AsP7Zn4 in P1, triclinic by HSE (remark: doubtful: it includes the strain energy of another functional's geometry) -> mixing energy relative to ZnP2 and ZnAs2 in the Pna21 structure 10.92 meV/atom